Simulation summary

## the gas-phase dissociation SiCl4⁻ → SiCl3 + Cl⁻
ωB97M-V//ωB97X-D3(BJ) results
remark: not checked against measurements
dissociation energy D_0: 1.81 eV

## the aqueous cleavage of the Si-H bond of Si(SiH3)3-H (a cluster model of silicon) by water, 3 further explicit waters, in pure water, associative path
ωB97M-V/C-PCM//B3LYP-D4 results
remark: this method missed its lab check
ΔG<sub>RC</sub> relative to isolated reactants (T = 25 °C): 28.5 kJ mol⁻¹
ΔG<sub>IM</sub> relative to the sum of the isolated reactants (adduct intermediate, T = 25 °C): 133.8 kJ mol⁻¹
TS2 free energy referenced to the infinitely separated reactants (Si–H bond rupture and 2-fold H transfer, 25 °C): 155.5 kJ mol⁻¹
ΔG(separated reactants → product complex) at 25 °C: -18.9 kJ mol⁻¹

## amorphous In-Ga-Zn oxide (In:Ga:Zn = 2:1:1), In atom (bonded to 5 O at 2.08 to 2.29 Å), defect-free, quenched sample 5
r²SCAN results
remark: such values missed their lab check, which had only other elements; a learned potential made the glass
QCC C_Q for In-115: 118 MHz
η<sub>Q</sub>: 0.50

## cleavage of the Ta–O bond by H<sub>2</sub>SO<sub>4</sub> in water for the TaO(OH)<sub>2</sub>-OTaO(OH)<sub>2</sub> cluster model of Ta<sub>2</sub>O<sub>5</sub>, with 3 extra waters treated explicitly, 1 mol L⁻¹ preassembled etchant, metal first coordinates the incoming group
PBE0-D3(BJ)/SMD//B3LYP-D4 results
remark: this method missed its lab check; in ωB97M-V/SMD it lies below a neighboring minimum, so is no barrier from that side; includes the metal's uptake of water; the metal may hold too few waters; forms with a further bridge, which can be much lower, were left out
ΔG‡ for H transfer via TS3 measured from the separated reactants at 25 °C: -63.5 kJ mol⁻¹